DFT results

[PBEsol] Pt3Cu4Sn (space group C2/m): electronic density of states near the Fermi level (within about 0.2 eV) = 0.331 states/eV per atom